{"formula": "Y2PtSi3", "sg": "P6/mmm", "case": "Au substituting for Pt, 1 in 4", "xc": "LDA", "density of states within about 0.4 eV of the Fermi level [states/eV per atom]": 0.337}
{"formula": "Ga₂Al intermetallic", "sg": "P4/mmm", "xc": "r2SCAN+SOC", "density of states within about 0.4 eV of the Fermi level [states/eV per atom]": 0.365}
{"formula": "CaRhBi₂ intermetallic", "sg": "P4/nmm", "xc": "HISS", "density of states within about 0.4 eV of the Fermi level [states/eV per atom]": 0.471}
{"formula": "Ba₂Pd₆SiAs", "sg": "R-3m", "case": "neutral vacancy on the barium sublattice, 30-atom cell", "xc": "HSE06", "density of states within about 0.4 eV of the Fermi level [states/eV per atom]": 0.246}
{"formula": "Sc4Rh2CuZn", "sg": "R-3m", "case": "neutral Sc vacancy (8-fold site), 32-atom cell", "xc": "PBEsol", "density of states within about 0.4 eV of the Fermi level [states/eV per atom]": 0.672}
{"formula": "Ba₂Rh₃IrSn₄ intermetallic", "sg": "P-4m2", "case": "antimony incorporated on the tin sublattice (site 2 of 3), 1 in 16", "xc": "HSE06", "density of states within about 0.4 eV of the Fermi level [states/eV per atom]": 0.472}
{"formula": "Hf₄CuZn₃ intermetallic", "sg": "P4/mmm", "case": "neutral vacancy on the hafnium sublattice (14-fold site), 32-atom cell", "xc": "r2SCAN+SOC", "density of states within about 0.4 eV of the Fermi level [states/eV per atom]": 0.683}
{"formula": "calcium manganese palladium phosphide (Ca₂MnPd₇P₃)", "sg": "I-4m2", "case": "neutral vacancy on the palladium sublattice (site 1 of 4), 26-atom cell", "xc": "PBEsol", "density of states within about 0.4 eV of the Fermi level [states/eV per atom]": 0.444, "spin polarisation near the Fermi level [%]": 4.46, "net spin moment of the cell [μB]": 8.926, "largest spin moment on one atom [μB]": 4.101}
{"formula": "scandium indium zinc nitride (ScIn₃Zn₂N₂)", "sg": "Amm2", "xc": "PBEsol", "density of states within about 0.4 eV of the Fermi level [states/eV per atom]": 0.301}
{"formula": "CrCoPt₂ intermetallic", "sg": "P4/mmm", "case": "neutral cobalt antisite on the platinum site, 32-atom cell", "xc": "r²SCAN", "density of states within about 0.4 eV of the Fermi level [states/eV per atom]": 0.820, "spin polarisation near the Fermi level [%]": 24.25, "net spin moment of the cell [μB]": 44.47, "largest spin moment on one atom [μB]": 3.145}
{"formula": "Sr2Zn5Ge3", "sg": "Cmm2", "case": "Li substituting for Zn (next to 1 Ge and 4 Zn), 1 in 15", "xc": "optB86b-vdW", "density of states within about 0.4 eV of the Fermi level [states/eV per atom]": 0.270}
{"formula": "In2Ga2STe5", "sg": "Cm", "xc": "PBEsol", "density of states within about 0.4 eV of the Fermi level [states/eV per atom]": 0.103}
{"formula": "lanthanum ruthenium germanide (LaRuGe₃)", "sg": "I4mm", "case": "neutral vacancy on the germanium sublattice (6-fold site), 25-atom cell", "xc": "r2SCAN+D3(BJ)+SOC", "density of states within about 0.4 eV of the Fermi level [states/eV per atom]": 0.456}
{"formula": "Ag₄Cu₄PO₅", "sg": "P2/c", "case": "middle pair", "xc": "PBEsol", "density of states within about 0.4 eV of the Fermi level [states/eV per atom]": 0.325, "interaction energy of the pair (negative for attraction) [eV]": 0.861}
{"formula": "hafnium germanide (Hf₅Ge₃)", "sg": "P6₃/mcm", "case": "antimony incorporated on the germanium sublattice, 1 in 12", "xc": "N12", "density of states within about 0.4 eV of the Fermi level [states/eV per atom]": 0.542}
{"formula": "Mg₄NiCu intermetallic", "sg": "P4/mcc", "xc": "r2SCAN+rVV10", "density of states within about 0.4 eV of the Fermi level [states/eV per atom]": 0.375}
{"formula": "hafnium ruthenium platinum silicide (HfRuPtSi₂)", "sg": "I-4m2", "xc": "r²SCAN", "density of states within about 0.4 eV of the Fermi level [states/eV per atom]": 0.344}
{"formula": "La₃Pd intermetallic", "sg": "Cmcm", "xc": "r²SCAN", "density of states within about 0.4 eV of the Fermi level [states/eV per atom]": 1.267}
{"formula": "calcium iridium nickel boride (Ca₃IrNi₆B₂)", "sg": "C2/m", "case": "carbon incorporated on the boron sublattice, 1 in 6", "xc": "BEEF-vdW", "density of states within about 0.4 eV of the Fermi level [states/eV per atom]": 0.501}
{"formula": "Pd₅PtSn₈ intermetallic", "sg": "P2/m", "xc": "PBEsol", "density of states within about 0.4 eV of the Fermi level [states/eV per atom]": 0.359, "energy of mixing from Pt3Sn4 and Pd3Sn4 in the R-3m structure [meV/atom]": 0.555}
{"formula": "cobalt aluminum germanide (Co₂AlGe₂)", "sg": "P-3m1", "case": "neutral vacancy on the aluminum sublattice, 30-atom cell", "xc": "PBEsol", "density of states within about 0.4 eV of the Fermi level [states/eV per atom]": 0.591}
{"formula": "Sr₇Pd₂Ag₂ intermetallic", "sg": "Imm2", "case": "neutral silver antisite on the strontium site (next to 3 Ag), 33-atom cell", "xc": "HSE06", "density of states within about 0.4 eV of the Fermi level [states/eV per atom]": 0.480}
{"formula": "ScHfRuNi", "sg": "F-43m", "case": "Co substituting for Ru, 1 in 8", "xc": "HSE06", "density of states within about 0.4 eV of the Fermi level [states/eV per atom]": 0.516}
{"formula": "Nb₃WCr₈ intermetallic", "sg": "P3m1", "xc": "optB88-vdW", "density of states within about 0.4 eV of the Fermi level [states/eV per atom]": 1.264}
{"formula": "Cu3Sn", "sg": "P63/mmc", "case": "Pd substituting for Cu, 1 in 18", "xc": "PBEsol", "density of states within about 0.4 eV of the Fermi level [states/eV per atom]": 0.284}
{"formula": "CsCl-type LaTl", "sg": "Pm-3m", "case": "neutral La vacancy, 32-atom cell", "xc": "r²SCAN", "density of states within about 0.4 eV of the Fermi level [states/eV per atom]": 0.786}
{"formula": "calcium indium germanide (CaInGe)", "sg": "P6₃/mmc", "xc": "r²SCAN", "density of states within about 0.4 eV of the Fermi level [states/eV per atom]": 0.190}
{"formula": "L12 PtNi3", "sg": "Pm-3m", "xc": "LDA", "density of states within about 0.4 eV of the Fermi level [states/eV per atom]": 1.666, "spin polarisation near the Fermi level [%]": -41.07, "largest spin moment on one atom [μB]": 0.609}
{"formula": "rhombohedral MoB₂", "case": "bromine incorporated on the boron sublattice (site 1 of 2), 1 in 16", "xc": "PBEsol", "density of states within about 0.4 eV of the Fermi level [states/eV per atom]": 0.285}
{"formula": "tantalum ruthenium boride (TaRu₃B)", "sg": "Pm-3m", "case": "neutral vacancy on the tantalum sublattice, 35-atom cell", "xc": "HSE12s", "density of states within about 0.4 eV of the Fermi level [states/eV per atom]": 0.292}
{"formula": "ScVAu₄ intermetallic", "sg": "P4/mmm", "xc": "PBEsol", "density of states within about 0.4 eV of the Fermi level [states/eV per atom]": 0.554, "spin polarisation near the Fermi level [%]": 40.41, "largest spin moment on one atom [μB]": 1.527}
{"formula": "WMo6", "sg": "I4/mmm", "case": "Nb substituting for Mo (site 3 of 3), 8.33% Nb", "xc": "HSE06", "density of states within about 0.4 eV of the Fermi level [states/eV per atom]": 0.418}